We ran DFT-PBEsol on Al_Co in CoFe6Pt (space group Pmmm) (1 out of 4) and found that its substitution energy is -0.44 eV.

We ran WC on Ta_W in WN2 (tungsten dinitride) (space group Fd-3m) (1 out of 8) and found that its substitution energy is -0.22 eV.

When Hf_Cu in wurtzite-stannite CdCu2S4Si (1 out of 8) is calculated with DFT (r2SCAN), the substitution energy is 1.71 eV.

We ran DFT (r2SCAN) on Mn_Ru (site 2 of 2) in 6H-barium ruthenium trioxide (space group P6_3/mmc) (1 out of 6) (remark: doubtful: the cells may be in different spin or electronic states, so their differences needn't come from the stated change) and found that its substitution energy is -3.76 eV.

When S_F in a sheet of AcBrFI (1 out of 9) is calculated with SOGGA (remark: doubtful: it includes the strain energy of another functional's geometry), the substitution energy is 5.62 eV.

We ran BEEF-vdW on S_As (site 5 of 6) in As6BGa5 (space group P1) (1 out of 24) (remark: doubtful: it includes the strain energy of another functional's geometry) and found that its substitution energy is -0.30 eV.

We ran PET-OMat-S (machine-learned potential) on Co_Ge in Fe3Ge (space group Fm-3m) (1 out of 8) and found that its substitution energy is 0.56 eV.

When As_Si in stishovite (silicon dioxide) (1 out of 8) is calculated with PET-OMat-S+D3(BJ) (machine-learned potential), the substitution energy is 6.80 eV.

We ran BEEF-vdW on Ta_Zr in InIr2Zr (space group P4/mmm) (1 out of 8) (remark: doubtful: it includes the strain energy of another functional's geometry) and found that its substitution energy is 1.44 eV.

We ran DFT (r2SCAN) on Cu substituting for Pd in Pd3In (space group Pm-3m) (1 in 24) and found that its substitution energy is 0.11 eV.

When Ti_In in hexagonal InNi3 (1 out of 6) is calculated with DFT (r2SCAN) (remark: doubtful), the substitution energy is -1.25 eV.

We ran DFT (r2SCAN) on Au substituting for Zn (site 1 of 4) in Cd3HgZn4S8 (space group Pm) (1 in 8) and found that its substitution energy is 2.86 eV.

When Ni_Co in Co4Ge4Zr3 (space group C2/m) (1 out of 12) is calculated with DFT (LDA) (remark: doubtful: it includes the strain energy of another functional's geometry), the substitution energy is -0.25 eV.

We ran hybrid DFT (HSE06) on Hf_In (site 2 of 2) in As3GaIn2 (space group R3) (1 out of 8) (remark: doubtful: it includes the strain energy of another functional's geometry) and found that its substitution energy is 0.59 eV.

We ran DFT (LDA) on B_Si (next to 2 Ge and 2 Si) in ordered Sn0.1Ge0.3Si0.6 (space group I-4m2) (1 out of 30) (remark: doubtful: it includes the strain energy of another functional's geometry) and found that its substitution energy is 0.75 eV.

When Ir_In (6-fold site) in In3Ni2 (space group P-3m1) (1 out of 18) is calculated with DFT-PBEsol (remark: doubtful), the substitution energy is 1.54 eV.

When Ru_Ir (site 1 of 3) in Ge4Ir3Pt (space group Pm) (1 out of 12) is calculated with DFT-PBEsol, the substitution energy is 0.37 eV.

We ran r²SCAN+SOC on Ag_Zn (site 1 of 2) in La4Si5Zn3 (space group P-6m2) (1 out of 9) (remark: doubtful: it includes the strain energy of another functional's geometry) and found that its substitution energy is 0.45 eV.

When Nb_Sc (12-fold site) in Sc6SiSn2 (space group P31m) (1 out of 18) is calculated with SOGGA (remark: doubtful: it includes the strain energy of another functional's geometry), the substitution energy is 0.50 eV.

We ran DFT-PBEsol on Rb_Ba in BaEu2NiO5 (space group Immm) (1 out of 4) and found that its substitution energy is 2.70 eV.

When Cu_Ti in CsCl-type BeTi (1 out of 32) is calculated with SOGGA11 (remark: doubtful), the substitution energy is 0.85 eV.

We ran DFT (LDA) on Ga_Pb (site 2 of 4) in Cd2Pb4SnTe7 (space group Cm) (1 out of 12) and found that its substitution energy is 0.44 eV.

When Mo_Nb in a sheet of Nb2PdTe6 (1 out of 6) is calculated with r²SCAN+SOC (remark: doubtful: it includes the strain energy of another functional's geometry), the substitution energy is 1.23 eV.

We ran PET-OMat-S (machine-learned potential) on Ni substituting for Fe in Y2Mn3FeSi4 (space group P-4m2) (1 in 4) and found that its substitution energy is -0.31 eV.

When Cr_Sn in 4H-tin(IV) sulfide (1 out of 8) is calculated with hybrid DFT (HSE06) (remark: doubtful: it includes the strain energy of another functional's geometry), the substitution energy is 0.05 eV.

When Cl substituting for O in KBa2BiO (space group P2/m) (1 in 6) is calculated with SevenNet-l3i5 (machine-learned potential), the substitution energy is 0.80 eV.

When Zn_Al in AlMoN2Ta2 (space group P4/nmm) (1 out of 8) is calculated with hybrid DFT (HSE06) (remark: doubtful), the substitution energy is 0.23 eV.

When Si_In in Ag5InZn (space group P4/mmm) (1 out of 4) is calculated with WC (remark: doubtful: it includes the strain energy of another functional's geometry), the substitution energy is 0.66 eV.

When Si substituting for Ge in Na2BeGeSe4 (space group I-4) (1 in 4) is calculated with hybrid DFT (HSE06) (remark: doubtful: it includes the strain energy of another functional's geometry), the substitution energy is -0.59 eV.

We ran MACE-MPA-0 (machine-learned potential) on Pt substituting for Ti (14-fold site) in Ti (space group P6/mmm) (1 in 36) and found that its substitution energy is -1.58 eV.

We ran rVV10 on Cl_S (site 3 of 4) in PbS4Sn3 (space group Pm) (1 out of 16) and found that its substitution energy is -0.06 eV.

We ran hybrid DFT (HSE06) on Al_Ge (site 1 of 3) in Ge2O5Sr (space group P-1) (1 out of 8) and found that its substitution energy is -1.32 eV.